CdI2-type SiS2 in P-3m1, sheet, 1 layer by r2SCAN+rVV10 -> effective mass of electrons 0.27 mₑ
Ag2AlBSe4 in I-4 by DFT (PBEsol) -> effective mass of electrons 0.13 mₑ
silver aluminum gallium telluride (Ag2AlGaTe4) in P21 by r2SCAN meta-GGA -> effective mass of electrons 0.13 mₑ
B2NP in Pmn21 by MS0 -> effective mass of electrons 0.70 mₑ
WSTe in Imm2, two-dimensional structure, 1 layer thick by r2SCAN+D3(BJ) -> effective mass of electrons 0.38 mₑ
double perovskite Ca2CrSbO6 by r2SCAN meta-GGA (remark: doubtful) -> effective mass of electrons 1.16 mₑ
rubidium sodium magnesium oxide (RbNaMgO2) in C2/c by r2SCAN meta-GGA -> effective mass of electrons 0.37 mₑ
lithium niobium oxide (Li2NbO3) in C2/m by r2SCAN+D3(BJ)-ATM -> effective mass of electrons 1.78 mₑ
francium lutetium selenide (FrLuSe2) in R-3m by r2SCAN meta-GGA -> effective mass of electrons 0.42 mₑ
magnesium zirconium oxide (Mg2ZrO4) in C2/m by DFT (PBEsol) -> effective mass of electrons 0.73 mₑ
Cu2MoSe4 in I-42m, sheet, 3 layers by rVV10 -> effective mass of electrons 0.87 mₑ
francium cesium gold selenide (FrCsAu6Se4) in C2/m by DFT (PBEsol) (remark: doubtful) -> effective mass of electrons 0.32 mₑ
potassium silver arsenide (K3Ag3As2) in R-3m by PBEsol+D3 -> effective mass of electrons 0.21 mₑ
Mg3ZnGe2Si2O12 in P1 by revTPSS -> effective mass of electrons 0.38 mₑ
Rb2TiBr4Cl2 in I4/mmm by DFT (PBEsol) (remark: doubtful) -> effective mass of electrons 1.62 mₑ
KNaPdS2 in Cmc21 by HISS -> effective mass of electrons 0.72 mₑ
ScSeCl in Pmmn, two-dimensional structure, 3-layer by DFT-LDA (remark: doubtful) -> effective mass of electrons 0.69 mₑ
Mg4ZnSe5 in I-4m2 by mBEEF -> effective mass of electrons 0.23 mₑ
AuAsO4 in I-4 by PBEsol+D3(BJ) -> effective mass of electrons 2.26 mₑ
chlorothiodithiazyl chloride in P21 by HSE03 -> effective mass of electrons 1.45 mₑ
ZrTeHI in R3m by rVV10 -> effective mass of electrons 0.65 mₑ
silicon monoselenide in Cmc21, two-dimensional structure, 3-layer by vdW-DF-cx -> effective mass of electrons 0.43 mₑ
copper hafnium selenide (Cu2HfSe3) in P21/m, two-dimensional structure, 1 layer thick by HSE06+D3(BJ) -> effective mass of electrons 0.32 mₑ
tricalcium divanadate in C2/m by SCAN -> effective mass of electrons 2.11 mₑ